r2SCAN meta-GGA run on luzonite Cu3AsS4, (110) surface plane, Cu2S2-terminated, with CuAsS2 beneath finished: work function φ = 5.8 eV
r2SCAN meta-GGA run on hexagonal perovskite barium vanadium sulfide, (11-20) surface plane, S-terminated, with BaVS beneath finished: sphere-integrated magnetisation of the outermost vanadium atoms = 0.91 Bohr magnetons
r2SCAN meta-GGA run on CuNiF5 (P-1), (001) surface plane, terminated by half a plane of NiF, with F beneath finished: perpendicular relaxation of the outermost fluorine atoms away from the slab's central plane = 0.26 Å, perpendicular relaxation of the outermost nickel atoms away from the slab's central plane = -0.20 Å
r2SCAN meta-GGA run on titanium phosphide (P63/mmc), (10-10) surface plane, terminated by P (out of Ti2P), with 2 Ti (out of Ti2P) and 2 P beneath finished: surface energy per unit area = 1.4 J m⁻²
HSE06 hybrid DFT run on CaWO4 (I41/amd), (101) surface, ending in Ca over 2 O, from the bulk band edges finished: IP = 7.5 eV
r2SCAN with HSE06 band edges run on La3MgAlS7 (P63), vanadium atom occupying a Mg lattice site (remark: further charges may be stable) finished: emission linewidth at 300 K for electron capture by the +1 charge state = 0.36 eV
r2SCAN meta-GGA run on BaTeF6 (Fdd2), (010) surface plane, F-terminated, with F beneath finished: energy of occupied surface states above the valence band maximum = 0.30 eV, directionally averaged tensile surface stress = 0.2 N/m
HSE06 hybrid DFT run on Sr3MnSi2O8 (P-3m1), (0001) surface plane, O-terminated, with half a plane of Sr and Si beneath, from the bulk band edges finished: IP = 6.0 eV
r2SCAN meta-GGA run on SrZn2(AsO4)2 (P21/c), self-trapped electron polaron finished: energy gain of the trapped state over the delocalized state = 0.45 eV, energy level below the conduction band minimum = 2.93 eV, strain energy of the distorted lattice = 2.48 eV
r2SCAN on a learned potential's paths run on tetragonal lead titanate, interstitial Pb (Pb_{i}) diffusion, ion charge: 2, path: the easiest finished: migration barrier = 0.28 eV
r2SCAN+rVV10 run on CuHg2GaTe4 (I-4) finished: V/N = 31 Å^3/atom
HSE06 hybrid DFT run on ferroelectric lithium niobate (R3c), point defect Ta_{Li} finished: emission linewidth at 300 K for hole capture by the +3 charge state = 0.59 eV
r2SCAN meta-GGA run on Zr10Al6O (P-31m), (0001) surface plane, terminated by half a plane of Zr, with Zr3Al3 beneath finished: perpendicular relaxation of the outermost zirconium atoms away from the slab's central plane = 0.06 Å
r2SCAN+rVV10 run on zinc hexafluoroantimonate (P-1), (011) surface plane, F-terminated, with F and F beneath finished: energy of occupied surface states above the valence band maximum = 0.25 eV, directionally averaged tensile surface stress = 0.1 N/m
r2SCAN+rVV10 run on Ba6RhN (C2/m) finished: interlayer distance in the bulk crystal = 6.75 Å, minimum interatomic separation between neighbouring layers = 4.70 Å
r2SCAN with HSE06 band edges run on YCo3O6 (C2/m), point defect H_{i} finished: ZPL energy for hole capture by the 0 charge state = 2.48 eV, Franck-Condon shift d_FC for capture of a hole by a center of charge 0 = 0.68 eV, average vibrational quantum for hole capture by a center of charge 0 = 48 meV, lower-bound Huang-Rhys factor for capture of a hole by the defect with charge 0 = 14.3, classical energy barrier for hole capture by multiphonon emission at charge 0 = 1.18 eV, vertical emission energy for radiative hole capture by the 0 state = 1.80 eV